Calculations on the reaction [C4H9S]* + Y(MeCp)3 → MeCp* + [C4H9S]Y(MeCp)2 (Y(MeCp)3 = tris(methylcyclopentadienyl)yttrium) at a full inhibitor layer of butanethiol (bound by BuSH → C4H9S* + ½ H2; 5.6 per nm²), less one molecule per cell, on pristine TiN(100) (surface cell area 1.78 nm²) with r2SCAN+rVV10 (remark: not checked against measurements; from a constrained structure, not a true saddle; its electronic state is in doubt; the reference layer relaxed to a lower form) yield a transition-state energy relative to the adsorbed state of 4.34 eV.